DFT results

formula; symmetry; functional; result
BiP2O7; P21; DFT (r2SCAN); "bismuth electric field gradient (Vzz) 11.0 ×10²¹ V/m²; asymmetry parameter η of the Bi EFG tensor 0.48; absolute value of eQV_zz/h at the bismuth nucleus 113 MHz; highest nuclear quadrupole resonance frequency of bismuth 18.4 MHz"
V2Pd3; I4/mmm; DFT (r2SCAN); "vanadium electric field gradient (Vzz) 2.98 ×10²¹ V/m²; asymmetry parameter η of the V EFG tensor 0.55; absolute value of eQV_zz/h at the vanadium nucleus 3.75 MHz; highest nuclear quadrupole resonance frequency of vanadium 0.779 MHz"
Y8BiAs3Te4; R-3m; r2SCAN+rVV10; "bismuth electric field gradient (Vzz) 2.73 ×10²¹ V/m²; asymmetry parameter η of the Bi EFG tensor 0.00; absolute value of eQV_zz/h at the bismuth nucleus 27.9 MHz; highest nuclear quadrupole resonance frequency of bismuth 4.64 MHz; arsenic electric field gradient (Vzz) -0.85 ×10²¹ V/m²; asymmetry parameter η of the As EFG tensor 0.92"
KNaEuTaO5; P4/nmm; DFT (r2SCAN); "potassium electric field gradient (Vzz) 2.10 ×10²¹ V/m²; asymmetry parameter η of the K EFG tensor 0.00; absolute value of eQV_zz/h at the potassium nucleus 3.06 MHz; highest nuclear quadrupole resonance frequency of potassium 1.53 MHz; sodium electric field gradient (Vzz) 0.76 ×10²¹ V/m²; asymmetry parameter η of the Na EFG tensor 0.00"
AgCrHfS4; P2/m; DFT (r2SCAN); "silver electric field gradient (Vzz) -2.85 ×10²¹ V/m²; asymmetry parameter η of the Ag EFG tensor 0.03; chromium electric field gradient (Vzz) 1.03 ×10²¹ V/m²; asymmetry parameter η of the Cr EFG tensor 0.47; absolute value of eQV_zz/h at the chromium nucleus 3.74 MHz; highest nuclear quadrupole resonance frequency of chromium 1.94 MHz"
cadmium(II) chloride (CdCl2); R-3m; r2SCAN+rVV10; "cadmium electric field gradient (Vzz) 1.93 ×10²¹ V/m²; asymmetry parameter η of the Cd EFG tensor 0.00; chlorine electric field gradient (Vzz) -2.95 ×10²¹ V/m²; asymmetry parameter η of the Cl EFG tensor 0.00; absolute value of eQV_zz/h at the chlorine nucleus 5.82 MHz; highest nuclear quadrupole resonance frequency of chlorine 2.91 MHz"
La3Pd3Zn; Cmcm; DFT (r2SCAN); "zinc electric field gradient (Vzz) 7.83 ×10²¹ V/m²; asymmetry parameter η of the Zn EFG tensor 0.27; absolute value of eQV_zz/h at the zinc nucleus 23.1 MHz; highest nuclear quadrupole resonance frequency of zinc 6.83 MHz"
YZrFe8B2; P6/mmm; DFT (r2SCAN); "boron electric field gradient (Vzz) -0.80 ×10²¹ V/m²; asymmetry parameter η of the B EFG tensor 0.00; absolute value of eQV_zz/h at the boron nucleus 0.787 MHz; highest nuclear quadrupole resonance frequency of boron 0.393 MHz"